Computed values

[PET-MAD-S 1.6 (machine-learned potential)] Cd2HgF6 (Immm): B0 = 109 GPa
[rev-vdW-DF2] YGe₂SbTe₅ (#156), lead dopant on an antimony site, 1 in 4: lattice parameter a = 4.267 Å, unit-cell parameter c = 17.38 Å, mean dopant-site bond length (CN = 6) = 3.211 Å, ΔV/V (per-atom volumes) = 0.539 %
[PBE] Ni₂AlAs (#26), (010)-oriented surface, 17.0 Å film: mean NN distance = 2.358 Å, geometric slab thickness excluding atomic radii = 16.25 Å, smallest interatomic separation = 2.273 Å
[r2SCAN] indium monoiodide (#63), (100)-oriented surface, 7.1 Å film: mean NN distance = 3.110 Å, geometric slab thickness excluding atomic radii = 4.686 Å, smallest interatomic separation = 2.972 Å
[rev-vdW-DF2] WTeS (#12), ultrathin sheet, 2 layers: direction-averaged hole mass mh (harmonic mean) = 1.113 mₑ
[rVV10] WCrO₆ (#6) (remark: doubtful): lattice parameter a = 3.928 Å, b-axis length = 3.614 Å, unit-cell parameter c = 7.133 Å, density ρ = 5.592 g cm⁻³, mean NN distance = 1.728 Å, mean bond length at the Cr site for 5-fold coordination = 1.864 Å
[MACE-MPA-0 (machine-learned potential)] InGaAl₂Sb₄ (#8), (010)-oriented surface, 4.4 Å film: E_surf = 0.4 J/m2
[PBE] Co₂ZrSi₂ (#139), (100)-oriented surface, 3.7 Å film: computed band gap Eg = 0.0 eV
[revTPSS] trigonal tellurium (#152), (101̄1)-oriented surface, 8.4 Å film (remark: doubtful: it includes the strain energy of another functional's geometry): E_surf = 0.5 J/m2
[r2SCAN] Al₅InP₆ (#8), (010)-oriented surface, 17.6 Å film: computed min. direct gap = 1.847 eV
[PET-OMat-S (machine-learned potential)] Cs₄Cd₃PbBr₁₂ (#229): B0 = 22 GPa
[r2SCAN] CsK₃Pd₂Cl₈ (#69) (remark: doubtful: it includes the strain energy of another functional's geometry): E_form = -1.6 eV per atom
[PBEsol] Ga₃Al₅P₈ (#156), oxygen dopant on a phosphorus site (next to 2 Al and 2 Ga), 1 in 16 (remark: doubtful: the moment doesn't fit the electron count, so bands are partly filled on this k-mesh): computed highest occupied to lowest unoccupied eigenvalue gap = 0.000 eV
[PBE] Be₃LaYAs₄ (#187): E_form = -0.5 eV per atom
[PBE] Ta₄C₃ (#160), phosphorus dopant on a carbon site (site 1 of 3), 1 in 12: mean density of states in a window of roughly ±0.4 eV centred on EF = 0.327 states/eV per atom
[PBEsol] MgCd₂ZnTe₄ (#82): direction-averaged hole mass mh (harmonic mean) = 0.220 mₑ, polycrystalline shear modulus in the Voigt-Reuss-Hill approximation = 15.18 GPa, Young's modulus (Voigt–Reuss–Hill average) = 40.63 GPa, c11 = 54.19 GPa, c12 = 35.55 GPa, c13 = 35.50 GPa
[LDA] GeSb2Se2Te2 (R-3m), neutral Ge-on-Se antisite, 28-atom cell, from the pure elements (remark: doubtful: it includes the strain energy of another functional's geometry): formation energy E_f = 1.0 eV
[LDA] In₂AlAs₂Sb (#44), neutral antimony monovacancy, 30-atom cell, from the pure elements (remark: doubtful: it includes the strain energy of another functional's geometry): formation energy E_f = 2.8 eV
[MACE-MPA-0 (machine-learned potential)] dimagnesium silicate (#164), nitrogen dopant on an oxygen site (site 2 of 2), 1 in 24: substitution energy = 4.9 eV
[PBEsol] Hf₃N₂O₃ (#63), carbon dopant on a nitrogen site, 12.5% C: computed widest DOS gap near the Fermi level EF = 2.492 eV, computed highest occupied to lowest unoccupied eigenvalue gap = 0.000 eV
[r2SCAN] CaY₂Te₂Se₂ (#10): Γ-point frequency of the computational cell's topmost phonon branch = 218.6 cm^-1, CaY₂Te₄–CaY₂Se₄ mixing energy (P2/m endmembers as reference) = 7.166 meV atom⁻¹
[PBE] Ta3NbN4O4 (Cm): polycrystalline shear modulus in the Voigt-Reuss-Hill approximation = 71.38 GPa, Young's modulus (Voigt–Reuss–Hill average) = 192.9 GPa, νH = 0.351
[PBE] chromium tetraboride (#58): mean density of states in a window of roughly ±0.4 eV centred on EF = 0.129 states/eV per atom
[PET-OMAD-S+D3(BJ) (machine-learned potential)] In₃SbPAs (#156): volume = 28 Å³/atom